Compound & Symmetry & System & Functional & Result \\
\hline
Mg3Cd2O4(OH)2 & P-3m1 & - & r2SCAN+rVV10 & calculated lowest direct bandgap 2.54 eV \\
Ir4Mg4BP & C2 & without spin polarization & r²SCAN & G-modulus 44 GPa; E-modulus 119 GPa \\
BiSrKF6 & Imm2 & - & HSE & calculated energy band gap 6.44 eV \\
Ca3CO14S3 & C222 & - & r²SCAN & volume 12.9 Å³ per atom \\
lithium tetrafluoroborate & Cmcm & - & r²SCAN & net magnetization 0.00 Bohr magnetons per atom \\
Au4Li5O8F & C2/m & - & r²SCAN & net magnetization 0.00 Bohr magnetons per atom \\
Hg4O2BrF & P-1 & - & HSE & calculated lowest direct bandgap 2.66 eV \\
Ca2CuO2F2 & I4/mmm & - & r²SCAN & volume 12.4 Å³ per atom \\